Computed values

| Formula | Case | Method | Remark | Result |
|---|---|---|---|---|
| H interstitial in a Ti₃AlC(001)/monoclinic HfO₂(001)/Ti₃AlC(001) stack | electrode side of interface 1, 4.1 Å from the interface, 7.5×10¹³ /cm² | HSE06 | one site in one model; run without spin; not checked against measurements | defect formation energy for electrons exchanged with the electrode Fermi level, with respect to H₂ molecules 0.02 eV |
| N substituting for O in a stack of amorphous SiO₂ sandwiched between TaN(001) electrodes, with 4.0 nm⁻² of excess O | 2.3 Å from the outermost atomic plane of the electrode at interface 1, coordinated by 1 Si and 1 Ta, 8.0×10¹³ cm⁻² | r²SCAN | one site in one model; not checked against measurements | E^f at EF of the metal electrode, vs. N₂ and O₂ molecules 2.79 eV |
| an O vacancy in a stack of amorphous HfO2 between Pt(111) electrodes | 2.1 Å from the electrode's outer plane at interface 2, at a site bonded to 2 Hf + 1 Pt, 9.9×10¹³ per cm² | r²SCAN | one site in one model; not checked against measurements | defect formation energy for electrons exchanged with the electrode Fermi level, with respect to O₂ molecules 1.83 eV; energy change on transferring O from this site to an interstitial site within the gate metal (negative if favorable) 2.84 eV; ΔE for O transfer from this site to the nearest interface (negative = exothermic) 0.28 eV |
| Mo on Al's site in a stack of amorphous Al2O3 between Mo(110) electrodes | 9.0 Å from the electrode's outer plane at interface 1, in the amorphous Al2O3, at a site bonded to 4 O, 8.9×10¹³ per cm² | r²SCAN | one site in one model; includes a wider rearrangement of the stack; a lone defect's would differ; not checked against measurements | formation energy at the electrode's Fermi level (against bcc Mo and fcc Al) 4.77 eV |